Computed values

Calculations on the band of the Al-N stretch of NH2 bonded to Al and Hf (one mode per cell) at the reacting site after the step N-H* + Hf(NEtMe)4 → N-Hf(NEtMe)3* + HNEtMe on saturated AlN(10-10) with one Al–NH2 bond per topmost Al and one N–H bond per topmost N (0.9 nm² per periodic cell) with r²SCAN+rVV10 (remark: noisy force constants; the product may have lower forms) yield a Cartesian force constant between the bond's two atoms (along the bond) of 11.4 eV/Å² and a share of the named motion in the band of 53 %.